We ran rev-vdW-DF2 on atomic nitrogen adsorbed on the Si–Ti-terminated (210) surface of TiSi (axes b < c < a, the most weakly bound atom of an adsorbed layer of 5.1 N atoms/nm² (5 per cell), with the others left on the surface, most stable site) and found that its height of N relative to the top atomic plane of the clean surface is -0.36 Å, its shortest d(N–Si) is 1.80 Å, its shortest d(N–Ti) is 1.90 Å, its minimum separation between this N and the remaining N adatoms is 2.67 Å and its Bader net atomic charge Q(N) is -1.81 e.